rhombohedral Pt3CuGe6 (space group R-3m), +2% [0001] uniaxial strain | TPSS | DOS within ~0.2 eV of E_F: 0.350 states/eV per atom
TaNb4 (space group C2/m), on the lattice of ZrNb4 | r2SCAN meta-GGA | DOS within ~0.2 eV of E_F: 1.478 states/eV per atom
orthorhombic Sr2Cu3O5 (space group Cmmm), ε_biax = -1% in the (010) plane | BLYP | DOS within ~0.2 eV of E_F: 0.310 states/eV per atom
tetragonal MoNi2Ag (space group P4/mmm) | AM05 | DOS within ~0.2 eV of E_F: 0.703 states/eV per atom | average Fermi velocity: 4.251 10⁵ m/s
tetragonal LiZr2Mo (space group P4/mmm) | revTPSS (remark: doubtful: it relaxed to a cell whose proportions differ from the given one's by over 8%) | DOS within ~0.2 eV of E_F: 1.072 states/eV per atom | average Fermi velocity: 2.933 10⁵ m/s
tetragonal Sr2Zn3Ga4Pb (space group P-4m2) | r2SCAN meta-GGA | DOS within ~0.2 eV of E_F: 0.324 states/eV per atom
tetragonal Pt3Ge (space group I4/mcm), pressure: 9 GPa | revTPSS (remark: doubtful: the average over energy may be far from the value at the Fermi level itself, and can even change the other way) | DOS within ~0.2 eV of E_F: 0.244 states/eV per atom
monoclinic YIrIn (space group C2/m) | r2SCAN+rVV10 | DOS within ~0.2 eV of E_F: 0.464 states/eV per atom
tetragonal Sr2Co2GeSi (space group P4mm) | DFT (PBEsol) | DOS within ~0.2 eV of E_F: 0.584 states/eV per atom
monoclinic AuSn4InSb4 (space group P2), pressure: 6 GPa | HSE06 hybrid DFT | DOS within ~0.2 eV of E_F: 0.408 states/eV per atom
rhombohedral Cu3InSnBi (space group R3) | r2SCAN meta-GGA (remark: doubtful) | DOS within ~0.2 eV of E_F: 0.431 states/eV per atom
rhombohedral HfNb4CN4 (space group R3m) | DFT (PBEsol) | DOS within ~0.2 eV of E_F: 0.400 states/eV per atom
monoclinic ordered BaSi0.25Ge0.75 (space group Cm), +0.8% [010] uniaxial strain | DFT (PBEsol) | DOS within ~0.2 eV of E_F: 0.349 states/eV per atom | elastic strain energy: 0.357 meV atom⁻¹ | uniaxial tensile stress (negative in compression): 0.464 GPa
tetragonal Au3VO4 (space group I-42m) | SCAN+rVV10 | DOS within ~0.2 eV of E_F: 0.361 states/eV per atom
tetragonal Rb2AgF5 (space group P4/mmm) | LAK | DOS within ~0.2 eV of E_F: 0.633 states/eV per atom
WC2 (space group R-3m), on the lattice of WB2 | HSE03 | DOS within ~0.2 eV of E_F: 0.271 states/eV per atom | average Fermi velocity: 8.692 10⁵ m/s
tetragonal InCuGa2Te4 (space group I-42m) | DFT-LDA | DOS within ~0.2 eV of E_F: 0.561 states/eV per atom
rhombohedral V2Mn3CoSi2 (space group R3m) | optB88-vdW (remark: doubtful: the average over energy may be far from the value at the Fermi level itself, and can even change the other way) | DOS within ~0.2 eV of E_F: 0.302 states/eV per atom
tetragonal Cd6LaSc (space group P4/mmm) | WC | DOS within ~0.2 eV of E_F: 0.363 states/eV per atom
D022 NbNi3, +1.5% (001) biaxial strain, out-of-plane dimension fixed | WC | DOS within ~0.2 eV of E_F: 0.442 states/eV per atom | average Fermi velocity: 3.871 10⁵ m/s
hexagonal CaRh5 (space group P6/mmm) | DFT-LDA | DOS within ~0.2 eV of E_F: 1.491 states/eV per atom
Pd4Ag3Al (space group I4/mmm) | HSE06 hybrid DFT | DOS within ~0.2 eV of E_F: 0.215 states/eV per atom
monoclinic HfNb2MoC4 (space group C2/m), -1.5% [001] uniaxial strain | MS-PBEl | DOS within ~0.2 eV of E_F: 0.409 states/eV per atom | elastic strain energy: 3.285 meV atom⁻¹ | uniaxial tensile stress (negative in compression): -6.216 GPa
monoclinic PtCoGeSi (space group Pm) | DFT (PBEsol) | DOS within ~0.2 eV of E_F: 0.254 states/eV per atom